With ωB97M-V//ωB97X-D3(BJ), we obtain for gaseous AlMe(OH2) (name: aqua(methyl)aluminium) a change in the cation's energy on relaxing from the neutral's geometry of -0.33 eV. With scalar-relativistic CCSD(T), we obtain for an isolated pair of neutral V and Y atoms (lowest electronic state found, head-on collision, by centre-of-mass energy) (remark: not checked against measurements) a distance of closest approach (at 10 eV) of 1.501 Å, a distance of closest approach (at 30 eV) of 1.289 Å, a distance of closest approach (at 100 eV) of 1.035 Å, a distance of closest approach (at 300 eV) of 0.806 Å, a distance of closest approach (at 1000 eV) of 0.574 Å and a distance of closest approach (at 3000 eV) of 0.3951 Å. With rev-vdW-DF2, we obtain for adsorbed CH₃C(C)CC(CH)CH₃ on Ru(101̄1) a net Bader charge on the adsorbate of -1.10 e, a work function change on adsorption (one adsorbate per 0.93 nm²) of -0.87 eV and a highest harmonic wavenumber of the adsorbate of 3033 cm-1. Calculations on [Sb(C₆H₆O₇)(OH)]⁰(aq) (distorted seesaw, singlet, ligand bound by 1 alcohol O and 2 carboxyl O, protonated at carboxyl O ×2; ligand, in any protonation state: citrate) with ωB97M-V/SMD//B3LYP-D4 with no outer waters yield an intrinsic atomic orbital charge on Sb of 1.68 e, an intrinsic atomic orbital charge on the citrate ligand of -1.14 e, an intrinsic atomic orbital charge on the hydroxide ligand of -0.54 e and an intrinsic atomic orbital charge on the most positive H of 0.433 e. With PBE0-D3(BJ)//ωB97X-D3(BJ), we obtain for the gas-phase dissociative ionization e⁻ + TiCl3(NEt2) → TiCl2(NEt2) + Cl⁺ + 2 e⁻ (remark: not checked against measurements) a thermochemical threshold energy at 0 K of 17.10 eV. Calculations on a Cu vacancy in fcc copper (in the lowest form on its migration path) with DFT (r2SCAN) (remark: the same calculation in PBEsol missed its lab check) yield an isotropic principal value of the elastic dipole (positive if it expands the crystal) of -3.9 eV. Calculations on gaseous AlMe(nPr) (name: methyl(propyl)aluminium) with ωB97M-V without VV10//ωB97X-D3(BJ) (remark: not checked against measurements) yield a mean static electronic polarizability of 14.0 Å³. Calculations on the gas-phase oxidative addition IrCp(CO) + NH3 → IrH(NH2)Cp(CO) with transition-state theory with Eckart tunneling on ωB97M-V//ωB97X-D3(BJ) (remark: this method missed its lab check on rates; needs a change of spin, so may be far slower; overstated, as the saddle lies below the reactants; may be far slower at low pressure; strong spin-orbit coupling is left out) yield a log10 of the reaction probability per collision (100 °C, singlet path, high-pressure limit) of -0.1, a log10 of the reaction probability per collision (200 °C, singlet path, high-pressure limit) of -0.6, a log10 of the reaction probability per collision (300 °C, singlet path, high-pressure limit) of -1.3 and a log10 of the reaction probability per collision (400 °C, singlet path, high-pressure limit) of -1.8.